DFT results

Task: estimate the DFT (r2SCAN) result for Zr₆C₅ (space group P3₁12, #151).
Answer: resistivity times mean free path along worst axis 42.9 ×10⁻¹⁶ Ω m²

Task: estimate the DFT (r2SCAN) result for Y₆PdSe₃S₂ (space group C2/m, #12).
Answer: resistivity times mean free path along worst axis 47.2 ×10⁻¹⁶ Ω m²